formula & system & method & remark & In mean bond length (domain interior) [Å] & mean bond length of In at the wall [Å] & average In bond length at the saddle point of domain-wall motion [Å] \\
\hline
180° domain boundary on (21-30) in wurtzite InN & array of kinks spaced 2.5 cells apart on an IDB*, wall moves as the kinks move, +2% equibiaxial strain in the (0001) plane & r2SCAN+rVV10 & one structure has almost no gap & 2.176 & 2.175 & 2.184 \\